Simulation summary

r²SCAN + T-matrix and Boltzmann transport gives the Al_In defect in bixbyite In2O3 (In site with S6 symmetry, charge state +2, free-carrier scattering neglected, defect concentration 1 × 10²⁰ cm⁻³, at 300 K, within the RTA) (remark: this method missed its lab check on dopants that give free carriers; the defect's scattering is probably a little low) a phonon frequency at 50% cumulative lattice thermal conductivity of 1.2 THz and a phonon mean free path Λ corresponding to a normalized cumulative thermal conductivity of 50% of 180 nm.
HSE06 (partly with r²SCAN force constants) + T-matrix and Boltzmann transport gives the Co_Ga defect in β-Ga2O3 (Ga(oct) site, charge state 0, [defect] = 1 × 10²⁰ cm⁻³, 300 K, Boltzmann transport in the RTA) (remark: the same calculation in r2SCAN missed its lab check) a phonon frequency at 50% cumulative lattice thermal conductivity of 2.2 THz and a phonon mean free path Λ corresponding to a normalized cumulative thermal conductivity of 50% of 77 nm.
r²SCAN + T-matrix and Boltzmann transport predicts that the Si_i defect in cubic diamond (C) (charge state -1, 1 unpaired electron, free-carrier scattering neglected, defect concentration 1 × 10²⁰ cm⁻³, T = 300 K, RTA) (remark: this method missed its lab check on dopants that give free carriers; leaves out scattering by the defect's spin or reorientation) has a phonon frequency at 50% cumulative lattice thermal conductivity of 5.0 THz and a phonon mean free path Λ corresponding to a normalized cumulative thermal conductivity of 50% of 1700 nm.
PBEsol (partly with r²SCAN force constants) + T-matrix and Boltzmann transport gives a vanadium atom occupying a Ge lattice site in zincblende Ge0.5Si0.5 (ordered host, defect charge -1, spin moment 2 μ_B per defect, carrier scattering of phonons omitted, defect density 1E20/cm³, 300 K, single-mode RTA) (remark: the same calculation in r2SCAN missed its lab check on dopants that give free carriers; leaves out scattering by the defect's spin or reorientation; from a small supercell, whose images affect the defect strongly; the real, disordered material conducts heat much less well) a phonon frequency at 50% cumulative lattice thermal conductivity of 1.3 THz and a phonon mean free path Λ corresponding to a normalized cumulative thermal conductivity of 50% of 640 nm.
HSE06 (partly with r²SCAN force constants) + T-matrix and Boltzmann transport predicts that the Li_In defect in zincblende InP in F-43m, #216 (charge state -2, free-carrier scattering neglected, defect concentration 1 × 10²⁰ cm⁻³, T = 300 K, RTA) (remark: the same calculation in r2SCAN missed its lab check on dopants that give free carriers; the defect's scattering is probably a little low; the change in the bonds probably reaches beyond the atoms calculated) has a phonon frequency at 50% cumulative lattice thermal conductivity of 1.1 THz and a phonon mean free path Λ corresponding to a normalized cumulative thermal conductivity of 50% of 520 nm.
PBEsol (partly with r²SCAN force constants) + T-matrix and Boltzmann transport predicts that Cu on Ga's site in wurtzite GaN in P63mc (charge -1, 1 unpaired electron, no free-carrier scattering, 1e20 defects/cm³, 300 K, relaxation-time approximation) (remark: the same calculation in r2SCAN missed its lab check on dopants that give free carriers; the defect's scattering is probably a little low; leaves out scattering by the defect's spin or reorientation; sensitive to a small gap between the defect's levels) has a phonon frequency at 50% cumulative lattice thermal conductivity of 4.9 THz and a phonon mean free path Λ corresponding to a normalized cumulative thermal conductivity of 50% of 87 nm.
PBEsol (partly with r²SCAN force constants) + T-matrix and Boltzmann transport gives the Au_i defect in 3C-SiC in F-43m, #216 (charge state +1, free-carrier scattering neglected, defect concentration 1 × 10²⁰ cm⁻³, T = 300 K, RTA) (remark: the same calculation in r2SCAN missed its lab check on dopants that give free carriers; the defect's scattering is probably a little low; from a small supercell, whose images affect the defect strongly) a phonon frequency at 50% cumulative lattice thermal conductivity of 5.3 THz and a phonon mean free path Λ corresponding to a normalized cumulative thermal conductivity of 50% of 120 nm.
r²SCAN + T-matrix and Boltzmann transport predicts that Zr on Al's site in zinc-blende AlAs in F-43m (charge +1, no free-carrier scattering, 1e20 defects/cm³, 300 K, relaxation-time approximation) (remark: this method missed its lab check on dopants that give free carriers; the defect's scattering is probably a little low) has a phonon frequency at 50% cumulative lattice thermal conductivity of 1.7 THz and a phonon mean free path Λ corresponding to a normalized cumulative thermal conductivity of 50% of 130 nm.
r²SCAN + T-matrix and Boltzmann transport predicts that La on Mg's site in MgO in Fm-3m (charge +1, no free-carrier scattering, 1e20 defects/cm³, 300 K, relaxation-time approximation) (remark: this method missed its lab check on dopants that give free carriers; the defect's scattering is probably a little low) has a phonon frequency at 50% cumulative lattice thermal conductivity of 6.3 THz and a phonon mean free path Λ corresponding to a normalized cumulative thermal conductivity of 50% of 20 nm.
PBEsol (partly with r²SCAN force constants) + T-matrix and Boltzmann transport predicts that Cu on Al's site in AlSb in F-43m (charge -2, no free-carrier scattering, 1e20 defects/cm³, 300 K, relaxation-time approximation) (remark: the same calculation in r2SCAN missed its lab check on dopants that give free carriers; the defect's scattering is probably a little low) has a phonon frequency at 50% cumulative lattice thermal conductivity of 1.1 THz and a phonon mean free path Λ corresponding to a normalized cumulative thermal conductivity of 50% of 540 nm.
HSE06 (partly with r²SCAN force constants) + T-matrix and Boltzmann transport gives interstitial Na in BN in F-43m (charge +1, no free-carrier scattering, 1e20 defects/cm³, 300 K, relaxation-time approximation) (remark: the same calculation in r2SCAN missed its lab check on dopants that give free carriers; the defect's scattering is probably a little low) a phonon frequency at 50% cumulative lattice thermal conductivity of 5.2 THz and a phonon mean free path Λ corresponding to a normalized cumulative thermal conductivity of 50% of 890 nm.
r²SCAN + T-matrix and Boltzmann transport predicts that P on Sb's site in zinc-blende GaSb in F-43m (neutral, 1e20 defects/cm³, 300 K, relaxation-time approximation) (remark: this method missed its lab check) has a phonon frequency at 50% cumulative lattice thermal conductivity of 1.1 THz and a phonon mean free path Λ corresponding to a normalized cumulative thermal conductivity of 50% of 580 nm.
r²SCAN + T-matrix and Boltzmann transport gives the Ru_Ga defect in zincblende GaAs (charge state +1, free-carrier scattering neglected, defect concentration 1 × 10²⁰ cm⁻³, T = 300 K, RTA) (remark: this method missed its lab check on dopants that give free carriers; the defect's scattering is probably a little low) a phonon frequency at 50% cumulative lattice thermal conductivity of 1.7 THz and a phonon mean free path Λ corresponding to a normalized cumulative thermal conductivity of 50% of 210 nm.
HSE06 (partly with r²SCAN force constants) + T-matrix and Boltzmann transport gives Sn on B's site in zinc-blende BP in F-43m (charge +1, no free-carrier scattering, 1e20 defects/cm³, 300 K, relaxation-time approximation) (remark: the same calculation in r2SCAN missed its lab check on dopants that give free carriers; from a small supercell, whose images affect the defect strongly) a phonon frequency at 50% cumulative lattice thermal conductivity of 6.1 THz and a phonon mean free path Λ corresponding to a normalized cumulative thermal conductivity of 50% of 94 nm.
r²SCAN + T-matrix and Boltzmann transport gives the Au_i defect in Si-I (charge state +1, free-carrier scattering neglected, defect concentration 1 × 10²⁰ cm⁻³, T = 300 K, RTA) (remark: this method missed its lab check on dopants that give free carriers; rough, as an atom is too loosely held to be harmonic) a phonon frequency at 50% cumulative lattice thermal conductivity of 3.7 THz and a phonon mean free path Λ corresponding to a normalized cumulative thermal conductivity of 50% of 61 nm.
r²SCAN + T-matrix and Boltzmann transport gives the Zn_i defect in wurtzite AlN (charge state 0, defect concentration 1×10²⁰ cm⁻³, T = 300 K, within the RTA) (remark: this method missed its lab check) a phonon frequency at 50% cumulative lattice thermal conductivity of 3.4 THz and a phonon mean free path Λ corresponding to a normalized cumulative thermal conductivity of 50% of 150 nm.
HSE06 (partly with r²SCAN force constants) + T-matrix and Boltzmann transport gives the As vacancy in cubic BAs (charge state +1, free-carrier scattering neglected, defect concentration 1 × 10²⁰ cm⁻³, T = 300 K, RTA) (remark: the same calculation in r2SCAN missed its lab check on dopants that give free carriers; from a small supercell, whose images affect the defect strongly; a lower structure may have been missed; this charge state may not be the stable one) a phonon frequency at 50% cumulative lattice thermal conductivity of 1.7 THz and a phonon mean free path Λ corresponding to a normalized cumulative thermal conductivity of 50% of 850 nm.
r²SCAN + T-matrix and Boltzmann transport predicts that the Cl_O defect in alpha-Al2O3 (charge state +1, free-carrier scattering neglected, defect concentration 1 × 10²⁰ cm⁻³, T = 300 K, RTA) (remark: this method missed its lab check on dopants that give free carriers; the defect's scattering is probably a little low) has a phonon frequency at 50% cumulative lattice thermal conductivity of 4.4 THz and a phonon mean free path Λ corresponding to a normalized cumulative thermal conductivity of 50% of 63 nm.
HSE06 (partly with r²SCAN force constants) + T-matrix and Boltzmann transport gives a vacancy on O's site in ZnInGaO4 in R3m (ordered model, (1 Ga + 3 Zn)-coordinated O site, charge +2, no free-carrier scattering, 1e20 defects/cm³, 300 K, relaxation-time approximation) (remark: the same calculation in r2SCAN missed its lab check on dopants that give free carriers; the defect's scattering is probably a little low; the real, disordered material conducts heat much less well; a lower structure may have been missed; this charge state may not be the stable one) a phonon frequency at 50% cumulative lattice thermal conductivity of 1.4 THz and a phonon mean free path Λ corresponding to a normalized cumulative thermal conductivity of 50% of 260 nm.
r²SCAN + T-matrix and Boltzmann transport predicts that interstitial Zn in zinc-blende GaP in F-43m (charge +2, no free-carrier scattering, 1e20 defects/cm³, 300 K, relaxation-time approximation) (remark: this method missed its lab check on dopants that give free carriers; the defect's scattering is probably a little low) has a phonon frequency at 50% cumulative lattice thermal conductivity of 1.4 THz and a phonon mean free path Λ corresponding to a normalized cumulative thermal conductivity of 50% of 640 nm.
PBEsol (partly with r²SCAN force constants) + T-matrix and Boltzmann transport predicts that the Zr_Si defect in beta-Si3N4 (charge state 0, defect concentration 1×10²⁰ cm⁻³, T = 300 K, within the RTA) (remark: the same calculation in r2SCAN missed its lab check; may not be converged in the phonon mesh; this method makes the pure crystal's conductivity far too high) has a phonon frequency at 50% cumulative lattice thermal conductivity of 3.1 THz and a phonon mean free path Λ corresponding to a normalized cumulative thermal conductivity of 50% of 66 nm.
r²SCAN + T-matrix and Boltzmann transport gives the H_P defect in zincblende AlP in F-43m, #216 (charge state 0, off-center H resembling a vacancy-interstitial pair, defect density 1e20 cm⁻³, RTA at 300 K) (remark: this method missed its lab check) a phonon frequency at 50% cumulative lattice thermal conductivity of 2.4 THz and a phonon mean free path Λ corresponding to a normalized cumulative thermal conductivity of 50% of 75 nm.
r²SCAN + T-matrix and Boltzmann transport gives the Ti_Sn defect in tetragonal rutile SnO2 (charge state 0, defect concentration 1×10²⁰ cm⁻³, T = 300 K, within the RTA) (remark: this method missed its lab check) a phonon frequency at 50% cumulative lattice thermal conductivity of 2.9 THz and a phonon mean free path Λ corresponding to a normalized cumulative thermal conductivity of 50% of 79 nm.
PBEsol (partly with r²SCAN force constants) + T-matrix and Boltzmann transport predicts that a vacancy on Zn's site in wurtzite ZnO in P63mc (charge -2, no free-carrier scattering, 1e20 defects/cm³, 300 K, relaxation-time approximation) (remark: the same calculation in r2SCAN missed its lab check on dopants that give free carriers; the defect's scattering is probably a little low; a lower structure may have been missed; this charge state may not be the stable one; rough, as an atom is too loosely held to be harmonic) has a phonon frequency at 50% cumulative lattice thermal conductivity of 1.9 THz and a phonon mean free path Λ corresponding to a normalized cumulative thermal conductivity of 50% of 46 nm.